Computed values

Task: estimate the r²SCAN result for rhombohedral MgCdTeSe in R3m.
Answer: shear modulus 15 GPa and Young's modulus 41 GPa

Task: estimate the r²SCAN result for tetragonal intermetallic ThCo<sub>2</sub>Sn<sub>2</sub> in P4/nmm.
Answer: shear modulus 39 GPa and Young's modulus 103 GPa

Task: estimate the r²SCAN result for InHf4N3 in P63/mmc.
Answer: shear modulus 122 GPa and Young's modulus 304 GPa

Task: estimate the r²SCAN result for WC-type VN.
Answer: shear modulus 278.9 GPa and Young's modulus 664 GPa
When VN (Fm-3m) is measured, the shear modulus is 159 GPa (isotropic average). When VN (NaCl type, Fm-3m) is measured, the Young's modulus is 357 GPa.

Q: What does r2SCAN+rVV10 give for Cu2CdSnTe2S2 in Fmm2?
A: The shear modulus is 21 GPa and the Young's modulus is 57 GPa.

Q: What does r²SCAN give for hexagonal intermetallic ScPtAl in P-62m?
A: The shear modulus is 26 GPa and the Young's modulus is 72 GPa.

Task: estimate the r²SCAN result for NbRhP in Pnma.
Answer: shear modulus 90 GPa and Young's modulus 241 GPa

Q: What does r2SCAN+rVV10 give for SrInAs in Pnma?
A: The shear modulus is 24 GPa and the Young's modulus is 60 GPa.

Task: estimate the r²SCAN result for monoclinic neodymium tantalum silicide Nd<sub>2</sub>Ta<sub>3</sub>Si<sub>4</sub> in P2<sub>1</sub>/c.
Answer: shear modulus 97 GPa and Young's modulus 239 GPa

Q: What does r2SCAN+U give for Sr12Co10O27 in P1?
A: The shear modulus is 46 GPa and the Young's modulus is 119 GPa.

Q: What does r²SCAN give for tetragonal Ag<sub>2</sub>HgGeTe<sub>4</sub> in I-4?
A: The shear modulus is 14 GPa and the Young's modulus is 38 GPa.

Task: estimate the r2SCAN+rVV10 result for triclinic cerium hafnium oxide CeHf<sub>7</sub>O<sub>16</sub> in P1.
Answer: shear modulus 108 GPa and Young's modulus 278 GPa

Q: What does r²SCAN give for orthorhombic tantalum nickel sulfide Ta<sub>2</sub>Ni<sub>3</sub>S<sub>8</sub> in Pbam?
A: The shear modulus is 31 GPa and the Young's modulus is 73 GPa.

Task: estimate the r²SCAN result for kesterite Ag₂ZnGeS₄ in I4̄, No. 82.
Answer: shear modulus 19 GPa and Young's modulus 51 GPa

Task: estimate the r²SCAN result for monoclinic Cu<sub>2</sub>ZnSnTe<sub>3</sub>Se in Cm.
Answer: shear modulus 25 GPa and Young's modulus 64 GPa

Task: estimate the r²SCAN result for trigonal lithium yttrium copper germanide LiYCu<sub>2</sub>Ge<sub>2</sub> in P-3m1.
Answer: shear modulus 52 GPa and Young's modulus 131 GPa

Task: estimate the r²SCAN result for tetragonal Ba<sub>5</sub>As<sub>3</sub>O in I4/mcm.
Answer: shear modulus 22 GPa and Young's modulus 53 GPa

Task: estimate the r²SCAN result for tetragonal barium niobium oxide BaNb<sub>5</sub>O<sub>8</sub> in P4/m.
Answer: shear modulus 93 GPa and Young's modulus 239 GPa

Task: estimate the r²SCAN result for monoclinic intermetallic Ti<sub>3</sub>Nb<sub>2</sub>Mo in P2<sub>1</sub>/m.
Answer: shear modulus 45 GPa and Young's modulus 123 GPa

Task: estimate the r²SCAN result for hexagonal intermetallic Zr<sub>5</sub>CuPb<sub>3</sub> in P6<sub>3</sub>/mcm.
Answer: shear modulus 66 GPa and Young's modulus 165 GPa

Q: What does r2SCAN+rVV10 give for orthorhombic intermetallic BaAuSn in Imm2?
A: The shear modulus is 28 GPa and the Young's modulus is 70 GPa.

Q: What does r2SCAN+U give for Zn3Al4Cr2O12 in C2/m?
A: The shear modulus is 101 GPa and the Young's modulus is 261 GPa.

Task: estimate the r2SCAN+rVV10 result for orthorhombic intermetallic SrPtIn<sub>4</sub> in Cmcm.
Answer: shear modulus 32 GPa and Young's modulus 83 GPa

Task: estimate the r²SCAN result for rhombohedral tantalum vanadium carbide TaVC<sub>2</sub> in R-3m.
Answer: shear modulus 223 GPa and Young's modulus 533 GPa

Q: What does r²SCAN give for kappa-phase Zr<sub>9</sub>Mo<sub>4</sub>Co?
A: The shear modulus is 37 GPa and the Young's modulus is 102 GPa.

Task: estimate the r2SCAN+rVV10 result for tetragonal barium yttrium oxide BaY<sub>2</sub>O<sub>2</sub> in I4/mmm.
Answer: shear modulus 19 GPa and Young's modulus 48 GPa

Task: estimate the r2SCAN+U result for orthorhombic BaMn<sub>2</sub>O(PO<sub>4</sub>)<sub>2</sub> in Pnma.
Answer: shear modulus 30 GPa and Young's modulus 81 GPa

Q: What does r²SCAN give for orthorhombic titanium lead silicide Ti<sub>2</sub>PbSi<sub>3</sub> in Pmmn?
A: The shear modulus is 54 GPa and the Young's modulus is 137 GPa.

Q: What does r²SCAN give for cubic palladium telluride Pd<sub>7</sub>Te in Fm-3m?
A: The shear modulus is 26 GPa and the Young's modulus is 73 GPa.

Task: estimate the r2SCAN+rVV10 result for cubic niobium ruthenium boride Nb<sub>2</sub>Ru<sub>6</sub>B in Fm-3m.
Answer: shear modulus 146 GPa and Young's modulus 377 GPa

Q: What does r²SCAN give for MgCu2-type ZrW<sub>2</sub>?
A: The shear modulus is 92 GPa and the Young's modulus is 243 GPa.

Q: What does r²SCAN give for hexagonal intermetallic HfCoSn in P-62m?
A: The shear modulus is 79 GPa and the Young's modulus is 202 GPa.